Simulation summary

We ran HSE06 on r²SCAN geometries on a Ga atom (bonded to 4 O; 3.30 Å from the defect) at an O vacancy holding one H (charge +1; as H on metal; the missing O was bonded to 1 Ga and 2 Zn; nearest metals Ga at 1.7 Å, Zn at 2.2 Å, Zn at 2.3 Å, Ga at 3.2 Å and Ga at 3.4 Å) in amorphous InGaZnO4 (remark: such values missed their lab check; a learned potential made the glass) and found that its ⁷¹Ga quadrupole coupling C_Q (eQV_zz/h) is 25.0 MHz.